{"compound": "CrB-type ScSi", "method": "LDA", "density of states within about 0.2 eV of the Fermi energy [states/eV per atom]": 0.514, "mean Fermi velocity ⟨v_F⟩ [10⁵ m/s]": 4.305}
{"compound": "Au2InAlS2Se2", "space_group": "C2", "system": "(010) in-plane biaxial strain of -2%", "method": "PBEsol", "strain energy per atom [meV/atom]": 3.535, "⟨σ_∥⟩ (tension positive) [GPa]": -1.223}
{"compound": "CsAgTe", "space_group": "P63/mmc", "method": "r2SCAN", "lowest q = 0 optical phonon frequency ν_opt (minus sign if imaginary) [cm^-1]": 34.90}
{"compound": "MgCd2Zn2S5", "space_group": "Imm2", "system": "(001) in-plane biaxial strain of +1%", "method": "PBEsol", "remark": "without LO-TO splitting", "highest phonon wavenumber at q = 0 (without LO–TO splitting) [cm^-1]": 377}
{"compound": "Cd4HgSSe4", "space_group": "R3m", "system": "+1.6% biaxial (0001) strain at constant perpendicular cell length", "method": "HSE06", "computed E_g [eV]": 0.9}
{"compound": "Rb3O4F", "space_group": "I4/mmm", "method": "HSE06", "computed E_g [eV]": 0.0}
{"compound": "Mg2SeTe", "space_group": "P4/mmm", "method": "r2SCAN", "electron band mass [m_0]": 0.26}
{"compound": "MgZnIn", "space_group": "F-43m", "method": "PBEsol", "density of states within about 0.2 eV of the Fermi energy [states/eV per atom]": 0.332, "mean Fermi velocity ⟨v_F⟩ [10⁵ m/s]": 10.76, "VRH shear modulus G [GPa]": 27.80, "VRH Young's modulus [GPa]": 70.76, "stiffness matrix element C11 [GPa]": 83.52, "stiffness matrix element C12 [GPa]": 36.06}
{"compound": "B4N2PAs", "space_group": "P3m1", "system": "under an applied pressure of 6 GPa", "method": "GFN1-xTB (tight binding)", "cell volume per atom [Å³ per atom]": 9}
{"compound": "Te2Se", "space_group": "P6_3mc", "system": "ε_[1-100] = +2%, uniaxial", "method": "r2SCAN+D3(BJ)", "remark": "without LO-TO splitting", "highest phonon wavenumber at q = 0 (without LO–TO splitting) [cm^-1]": 200}
{"compound": "CdV4GaC2", "space_group": "P-6m2", "method": "PET-OMAD-S (machine-learned potential)", "B_0 [GPa]": 154}
{"compound": "CdHgZn2Te4", "space_group": "I-4", "method": "r2SCAN", "formation energy [eV per atom]": -0.5}